DFT results

3-hexyne adsorbed on disordered RuO2 layer on Ru(0001), with 3.8 OH per nm² (a model of ruthenium's native oxide) (1.57 nm² cell) was studied in r2SCAN+rVV10 (remark: one patch of a glass that a learned potential made), where its minimum interatomic distance between C of the adsorbed molecule and Ru of the substrate surface equals 2.06 Å, its largest relative increase in intramolecular C–C bond length on adsorption equals 5 % and its Bader charge of the adsorbate equals 0.19 e.